Simulation summary

Sn7Ge3PbSi in P3m1 / PET-MAD-S 1.6 (machine-learned potential) / Debye temperature from elastic wave velocities: 209.5 K
Sr5CaAg4Li2 in C2/m / DFT-PBEsol / Debye temperature from elastic wave velocities: 180.1 K
Ba2Au3Si in Pmm2 / DFT-PBEsol / Debye temperature from elastic wave velocities: 162.7 K
Sr2Bi2O2Te3 in C2/m / DFT-PBEsol / Debye temperature from elastic wave velocities: 183.1 K
Sn2OFI in Cmme / SevenNet-l3i5+D3(BJ) (machine-learned potential) / Debye temperature from elastic wave velocities: 195.2 K
NaK₃N₄F₂ in Cm / DFT-PBEsol / Debye temperature from elastic wave velocities: 328.6 K
Ag₄IClBr₂ in I-4 / DFT-r2SCAN / Debye temperature from elastic wave velocities: 78.83 K
Ga₂MgGeN₄ in I-42m / DFT-PBEsol / Debye temperature from elastic wave velocities: 616.5 K
Al₆IrAgNi₂Pt₂ in I4mm / PET-OMat-S (machine-learned potential) / Debye temperature from elastic wave velocities: 308.8 K
PbSn₂Si in C2/m / MACE-MPA-0 (machine-learned potential) / Debye temperature from elastic wave velocities: 130.1 K
ZrNaAsO₅ in C2/c / DFT-HSE06 / Debye temperature from elastic wave velocities: 420.1 K
TiGeAs in I4mm / DFT-HSE06 / Debye temperature from elastic wave velocities: 532.9 K
Sn₂GaLiO₆ in R3 / DFT-PBEsol / Debye temperature from elastic wave velocities: 543.1 K
TiLi₂Na₂O₄ in C2/m / DFT-PBEsol / Debye temperature from elastic wave velocities: 622.6 K
InLiTe₂ in P-3m1 / DFT-HSE06 / Debye temperature from elastic wave velocities: 172.1 K
Ga₃P₂As in Imm2 / PET-OMAD-S (machine-learned potential) / Debye temperature from elastic wave velocities: 365.4 K
Ga₃In₂N₅ in R3m / DFT-PBEsol / Debye temperature from elastic wave velocities: 475.7 K
KCs₃I₄ in Cmmm / PET-MAD-S 1.6 (machine-learned potential) / Debye temperature from elastic wave velocities: 104.8 K
Al₂InNP₂ in Imm2 / PET-MAD-S 1.6 (machine-learned potential) / Debye temperature from elastic wave velocities: 475.2 K
ZnCoPb₂O₂Se₂ in P3m1 / HISS (remark: not the ground state) / Debye temperature from elastic wave velocities: 227.3 K
InCu₂Ca in P4/mmm / vdW-DF-cx / Debye temperature from elastic wave velocities: 274.4 K
In2Ga2AsSb3 in P-4m2 / DFT-HSE06 / Debye temperature from elastic wave velocities: 247.2 K
AlIn₅NP₅ in Cm / PET-MAD-S 1.6 (machine-learned potential) / Debye temperature from elastic wave velocities: 320.0 K
Rb2SiSe3 in P-1 / MACE-MPA-0 (machine-learned potential) (remark: doubtful) / Debye temperature from elastic wave velocities: 124.7 K
NbMo2C2N in Amm2 / HISS / Debye temperature from elastic wave velocities: 849.9 K
SrSb₂Sc₂O₇ in R32 / DFT-PBEsol / Debye temperature from elastic wave velocities: 231.4 K
ScGaLi₂O₄ in P2/m / DFT-PBEsol / Debye temperature from elastic wave velocities: 646.8 K
YLaO₂H₂ in P-4m2, superlattice with a 1 + 1 repeat / SG4 / Debye temperature from elastic wave velocities: 485.3 K
ZnCuAgSiS₄ in I-4 / HSE03+SOC / Debye temperature from elastic wave velocities: 322.5 K
Na₂RbCsS₂ in P4mm / DFT-PBEsol / Debye temperature from elastic wave velocities: 208.1 K
SrPbAlNbO6 in F-43m / MACE-MPA-0 (machine-learned potential) / Debye temperature from elastic wave velocities: 512.6 K
InHgTlCl₆ in P312 / DFT-PBEsol / Debye temperature from elastic wave velocities: 121.3 K